* KCe<sub>2</sub>Br<sub>8</sub> (potassium cerium bromide) (P-1, No. 2): r2SCAN+U total magnetic moment per atom 0.09 μB per atom
* Fe-Ir-Zn compound FeIrZn (Imm2, No. 44): DFT (r2SCAN) total magnetic moment per atom 1.24 μB per atom